First-principles data

Crystal & Case & Theory & Remark & C 1s XPS peak position on a binding-energy scale zeroed at the adsorbate-free surface's vacuum level and calibrated with one measured line [eV] \\
\hline
a-SiO2 with CH3 bonded to surface Si at 4.1 groups/nm² & C atom (in a molecule with no bond to the surface; bonded to H and 2 N; C-N 1.32 to 1.36 Å) of intact adsorbed 1,2,4-triazole, adsorption density 0.69 nm⁻² & r2SCAN ΔSCF on r2SCAN+rVV10 geometries & its lab check passed, but had no case like this; one small patch, and a learned potential made the glass & 290.49 \\